DFT results

Formula	Case	Method	Remark	NQCC C_Q for ¹⁷O [MHz]
a-InGaZnO$_4$	O atom (bonded to 1 In, 1 Ga and 2 Zn; 3.46 Å from the defect) at an O vacancy (charge 0; the missing O was bonded to 2 In, 1 Ga and 1 Zn; nearest metals Ga at 1.4 Å, In at 2.0 Å, Zn at 2.5 Å, In at 2.7 Å and Zn at 3.2 Å)	HSE06 on r2SCAN geometries	such values missed their lab check; a learned potential made the glass	3.30